compound; space group; system; functional; remark; result
single Pt vacancy at the Pt-terminated I4/mmm-Pt2Si(101) surface; -; bulk-terminated, minimum-surface-energy termination; r2SCAN + transition-state theory with r2SCAN vibrations; "this method missed its lab check on pure metals' adatoms; this ideal face wouldn't be stable in equilibrium"; log10 of the single-defect diffusivity transverse to [010] in cm² s⁻¹ at 300 °C -12.1
orthorhombic SiY; Cmcm; Si monovacancy (V_Si); PBEsol + transition-state theory with r2SCAN vibrations; "the same calculation in r2SCAN missed its lab check on diffusion in compounds; a lower path may exist"; log10 of the defect diffusion coefficient along the b axis in cm²/s at 300 °C -37.4
monoclinic Al8Mo3; C2/m; Al–Mo vacancy pair, unit cell angle β = 101°; PBEsol + transition-state theory with r2SCAN vibrations; "the same calculation in r2SCAN missed its lab check on diffusion in compounds; a lower path may exist"; log10(D_defect,c / cm² s⁻¹) at 300 °C -32.6
surface V_Lu on LuSi(001) (CrB prototype, Lu/Si termination); -; ideal truncation of the bulk crystal; RPBE + transition-state theory with r2SCAN vibrations; "the same calculation in r2SCAN missed its lab check on pure metals' adatoms; a lower path may exist; this ideal face wouldn't be stable in equilibrium"; "log10 of the single-defect diffusivity transverse to [100] in cm² s⁻¹ at 300 °C -24.2; decimal logarithm of the thickness-weighted surface mass diffusivity δD in cm³/s at 100 °C, across [100], in the stoichiometric crystal -55.7; decimal logarithm of the thickness-weighted surface mass diffusivity δD in cm³/s at 300 °C, across [100], in the stoichiometric crystal -39.4; decimal logarithm of the thickness-weighted surface mass diffusivity δD in cm³/s at 400 °C, across [100], in the stoichiometric crystal -34.9"
LaSi2; I41/amd; interstitial Si; PBEsol + transition-state theory with r2SCAN vibrations; "the same calculation in r2SCAN missed its lab check on diffusion in compounds; a lower path may exist"; log10 D_defect (cm²/s) at 300 °C, in-plane (⊥ c) -7.5
hexagonal Si3Ti5; P63/mcm; complex of one Ti atom on an Si site and one Si vacancy; RPBE + transition-state theory with r2SCAN vibrations; the same calculation in r2SCAN missed its lab check on diffusion in compounds; log10(D_defect,c / cm² s⁻¹) at 300 °C -20.4
Al adatom on Al/Au-terminated fluorite AuAl2(110); -; ideal truncation of the bulk crystal; r2SCAN + transition-state theory with r2SCAN vibrations; "this method missed its lab check on pure metals' adatoms; this ideal face wouldn't be stable in equilibrium"; log10 of the single-defect diffusivity transverse to [-110] in cm² s⁻¹ at 300 °C -12.8
trigonal Al3Cu2; P-3m1; Cu–Al vacancy pair; PBEsol + transition-state theory with r2SCAN vibrations; "the same calculation in r2SCAN missed its lab check on diffusion in compounds; its lowest form is 2 × Cu vacancy plus Cu on Al's site; a lower path may exist"; log10 D_defect (cm²/s) at 300 °C, in-plane (⊥ c) -11.1
orthorhombic Ni2Si; Pnma; Ni monovacancy (V_Ni); r2SCAN + transition-state theory with r2SCAN vibrations; this method missed its lab check on diffusion in compounds; lg D of the migrating defect in the [100] direction (a axis), D in cm² s⁻¹, 300 °C -14.0
trigonal Al3Pt2; P-3m1; Pt monovacancy (V_Pt); PBEsol + transition-state theory with r2SCAN vibrations; the same calculation in r2SCAN missed its lab check on diffusion in compounds; log10 D_defect (cm²/s) at 300 °C, in-plane (⊥ c) -24.3
orthorhombic RhSi; Pnma; Si monovacancy (V_Si); PBEsol + transition-state theory with r2SCAN vibrations; the same calculation in r2SCAN missed its lab check on diffusion in compounds; lg D of the migrating defect in the [100] direction (a axis), D in cm² s⁻¹, 300 °C -16.8
aluminum vacancy on the (10-1)-oriented surface of P21/m-structured AuAl terminated by both Al and Au atoms; -; ideally cleaved surface, lowest-energy termination, cell angle β = 92°; PBEsol + transition-state theory with r2SCAN vibrations; "the same calculation in r2SCAN missed its lab check on pure metals' adatoms; a lower path may exist; a lower form of the defect may exist; may depend on the cell's size; this ideal face wouldn't be stable in equilibrium"; "log10 of the defect diffusivity along [010] in cm²/s at 300 °C -5.4; lg(δD) for surface mass transport parallel to [010], δD in cm³/s, T = 100 °C, stoichiometric crystal -25.3; lg(δD) for surface mass transport parallel to [010], δD in cm³/s, T = 300 °C, stoichiometric crystal -19.9; lg(δD) for surface mass transport parallel to [010], δD in cm³/s, T = 400 °C, stoichiometric crystal -18.4"
cubic NiSi2; Fm-3m; Si monovacancy (V_Si); RPBE + transition-state theory with r2SCAN vibrations; the same calculation in r2SCAN missed its lab check on diffusion in compounds; log10 of the defect diffusion coefficient in cm²/s at 300 °C -12.1
Ir adatom on fcc Ir(331); -; ideal truncation of the bulk crystal; PBEsol + transition-state theory with r2SCAN vibrations; the same calculation in r2SCAN missed its lab check; "log10 of the defect diffusivity along [-110] in cm²/s at 300 °C -13.4; decimal logarithm of the thickness-weighted surface mass diffusivity δD in cm³/s at 100 °C, [-110] direction -37.6; decimal logarithm of the thickness-weighted surface mass diffusivity δD in cm³/s at 300 °C, [-110] direction -28.1; decimal logarithm of the thickness-weighted surface mass diffusivity δD in cm³/s at 400 °C, [-110] direction -25.4"
the Al adatom on Al-terminated D022 Al3V(101); -; ideal cut, lowest-energy termination; PBEsol + transition-state theory with r2SCAN vibrations; "the same calculation in r2SCAN missed its lab check on pure metals' adatoms; this ideal face wouldn't be stable in equilibrium"; log10 of the defect diffusivity along [010] in cm²/s at 300 °C -9.6
aluminum vacancy at the calcium-terminated (100) face of Al2Ca in the C15 structure; -; bulk-terminated, minimum-surface-energy termination; RPBE + transition-state theory with r2SCAN vibrations; "the same calculation in r2SCAN missed its lab check on pure metals' adatoms; its lowest form is Ca vacancy plus Ca on Al's site; this ideal face wouldn't be stable in equilibrium"; "log10 D_fast (defect diffusivity in cm²/s along the faster of two orthogonal surface axes, 300 °C) -8.2; log10 of the surface mass-transfer diffusivity δD in cm³/s at 100 °C along the faster-diffusing of two orthogonal surface axes of a stoichiometric crystal -23.7; log10 of the surface mass-transfer diffusivity δD in cm³/s at 300 °C along the faster-diffusing of two orthogonal surface axes of a stoichiometric crystal -18.4; log10 of the surface mass-transfer diffusivity δD in cm³/s at 400 °C along the faster-diffusing of two orthogonal surface axes of a stoichiometric crystal -16.9"
trigonal Al3Pd2; P-3m1; Pd monovacancy (V_Pd); r2SCAN + transition-state theory with r2SCAN vibrations; "this method missed its lab check on diffusion in compounds; a lower path may exist"; log10(D_defect,c / cm² s⁻¹) at 300 °C -21.7
Si adatom on the Pd/Si-terminated (10-10) surface of Fe2P-type Pd2Si; -; bulk-terminated, minimum-surface-energy termination; RPBE + transition-state theory with r2SCAN vibrations; "the same calculation in r2SCAN missed its lab check on pure metals' adatoms; the vibrations may not be converged with the k-points; the crystal distorts easily, so it may depend on the cell; may be far off, as the crystal is nearly unstable"; "log10 of the defect diffusivity along [001] in cm²/s at 300 °C -8.1; lg(δD) for surface mass transport parallel to [001], δD in cm³/s, T = 100 °C, stoichiometric crystal -29.9; lg(δD) for surface mass transport parallel to [001], δD in cm³/s, T = 300 °C, stoichiometric crystal -23.5; lg(δD) for surface mass transport parallel to [001], δD in cm³/s, T = 400 °C, stoichiometric crystal -21.8"
cubic Mo3Si; Pm-3n; complex of one Mo atom on an Si site and one Si vacancy; r2SCAN + transition-state theory with r2SCAN vibrations; this method missed its lab check on diffusion in compounds; log10 of the defect diffusion coefficient in cm²/s at 300 °C -35.6
zirconium adatom on the Si termination of CrB-type ZrSi(010); -; bulk-terminated, minimum-surface-energy termination; PBEsol + transition-state theory with r2SCAN vibrations; "the same calculation in r2SCAN missed its lab check on pure metals' adatoms; uses lower magnetic states in which it wasn't relaxed"; "log10 of the single-defect diffusivity transverse to [001] in cm² s⁻¹ at 300 °C -5.7; decimal logarithm of the thickness-weighted surface mass diffusivity δD in cm³/s at 100 °C, across [001], in the stoichiometric crystal -50.7; decimal logarithm of the thickness-weighted surface mass diffusivity δD in cm³/s at 300 °C, across [001], in the stoichiometric crystal -36.3; decimal logarithm of the thickness-weighted surface mass diffusivity δD in cm³/s at 400 °C, across [001], in the stoichiometric crystal -32.3"
rhombohedral CaSi2; R-3m; native Si interstitial (Si_i); RPBE + transition-state theory with r2SCAN vibrations; "the same calculation in r2SCAN missed its lab check on diffusion in compounds; the barrier is too low for transition-state theory"; log10 D_defect (cm²/s) at 300 °C, in-plane (⊥ c) -3.1
tetragonal Mo5Si3; I4/mcm; Mo monovacancy (V_Mo); PBEsol + transition-state theory with r2SCAN vibrations; "the same calculation in r2SCAN missed its lab check on diffusion in compounds; a lower path may exist"; log10 D_defect (cm²/s) at 300 °C, in-plane (⊥ c) -39.4
the Ru vacancy on Al-terminated Os2Al3-type Ru2Al3(001); -; ideal cut, lowest-energy termination; RPBE + transition-state theory with r2SCAN vibrations; "the same calculation in r2SCAN missed its lab check on pure metals' adatoms; uses lower magnetic states in which it wasn't relaxed"; "log10 of the defect diffusion coefficient in cm²/s at 300 °C -26.0; log10 of the surface diffusion coefficient for mass transport times layer thickness, δD_s in cm³/s, at 100 °C for the stoichiometric crystal -65.0; log10 of the surface diffusion coefficient for mass transport times layer thickness, δD_s in cm³/s, at 300 °C for the stoichiometric crystal -45.2; log10 of the surface diffusion coefficient for mass transport times layer thickness, δD_s in cm³/s, at 400 °C for the stoichiometric crystal -39.7"
Ni adatom on Al/Ni-terminated D513 Ni2Al3(11-20); -; ideal truncation of the bulk crystal; RPBE + transition-state theory with r2SCAN vibrations; "the same calculation in r2SCAN missed its lab check on pure metals' adatoms; uses lower magnetic states in which it wasn't relaxed; this ideal face wouldn't be stable in equilibrium"; "log10 of the single-defect diffusivity transverse to [001] in cm² s⁻¹ at 300 °C -20.9; decimal logarithm of the thickness-weighted surface mass diffusivity δD in cm³/s at 100 °C, across [001], in the stoichiometric crystal -42.8; decimal logarithm of the thickness-weighted surface mass diffusivity δD in cm³/s at 300 °C, across [001], in the stoichiometric crystal -31.1; decimal logarithm of the thickness-weighted surface mass diffusivity δD in cm³/s at 400 °C, across [001], in the stoichiometric crystal -27.9"
Lu adatom on Al-terminated L12 Al3Lu(110); -; bulk-terminated, minimum-surface-energy termination; r2SCAN + transition-state theory with r2SCAN vibrations; "this method missed its lab check on pure metals' adatoms; its lowest form is Lu on Al's site plus Al adatom; uses lower magnetic states in which it wasn't relaxed; this ideal face wouldn't be stable in equilibrium"; "log10 of the single-defect diffusivity transverse to [001] in cm² s⁻¹ at 300 °C -12.4; decimal logarithm of the thickness-weighted surface mass diffusivity δD in cm³/s at 100 °C, across [001], in the stoichiometric crystal -35.7; decimal logarithm of the thickness-weighted surface mass diffusivity δD in cm³/s at 300 °C, across [001], in the stoichiometric crystal -26.5; decimal logarithm of the thickness-weighted surface mass diffusivity δD in cm³/s at 400 °C, across [001], in the stoichiometric crystal -23.9"
PdSi; Pnma; interstitial Pd; r2SCAN + transition-state theory with r2SCAN vibrations; this method missed its lab check on diffusion in compounds; lg D of the migrating defect in the [100] direction (a axis), D in cm² s⁻¹, 300 °C -15.1
tetragonal Al3Zr; I4/mmm; complex of one Zr atom on an Al site and one Al vacancy, ZrAl3 prototype, tI16; RPBE + transition-state theory with r2SCAN vibrations; "the same calculation in r2SCAN missed its lab check on diffusion in compounds; may not be converged with the cell's size"; log10(D_defect,c / cm² s⁻¹) at 300 °C -20.2
hexagonal Ru; P63/mmc; bound pair of Ru vacancies; RPBE + transition-state theory with r2SCAN vibrations; the same calculation in r2SCAN missed its lab check on diffusion in compounds, but not in pure metals; log10(D_defect,c / cm² s⁻¹) at 300 °C -12.8
Cu adatom on Al-terminated θ-CuAl2(211); -; bulk-terminated, minimum-surface-energy termination; PBEsol + transition-state theory with r2SCAN vibrations; "the same calculation in r2SCAN missed its lab check on pure metals' adatoms; a lower path may exist; this ideal face wouldn't be stable in equilibrium"; log10 of the single-defect diffusivity transverse to [-111] in cm² s⁻¹ at 300 °C -10.9
orthorhombic IrSi; Pnma; Ir–Si vacancy pair; PBEsol + transition-state theory with r2SCAN vibrations; "the same calculation in r2SCAN missed its lab check on diffusion in compounds; the perfect crystal would probably distort at 0 K; a lower path may exist; the crystal distorts easily, so it may depend on the cell"; lg D of the migrating defect in the [100] direction (a axis), D in cm² s⁻¹, 300 °C -16.6
Al vacancy on Al-terminated Cmmm Al2Ti(001); -; most stable ideal termination, axes chosen so that a < b; PBEsol + transition-state theory with r2SCAN vibrations; "the same calculation in r2SCAN missed its lab check on pure metals' adatoms; this ideal face wouldn't be stable in equilibrium"; "log10 of the single-defect diffusivity transverse to [100] in cm² s⁻¹ at 300 °C -6.9; decimal logarithm of the thickness-weighted surface mass diffusivity δD in cm³/s at 100 °C, across [100], in the stoichiometric crystal -26.7; decimal logarithm of the thickness-weighted surface mass diffusivity δD in cm³/s at 300 °C, across [100], in the stoichiometric crystal -20.5; decimal logarithm of the thickness-weighted surface mass diffusivity δD in cm³/s at 400 °C, across [100], in the stoichiometric crystal -18.8"
cubic OsSi; Pm-3m; Si monovacancy (V_Si); r2SCAN + transition-state theory with r2SCAN vibrations; "this method missed its lab check on diffusion in compounds; uses lower magnetic states in which it wasn't relaxed"; log10 of the defect diffusion coefficient in cm²/s at 300 °C -19.3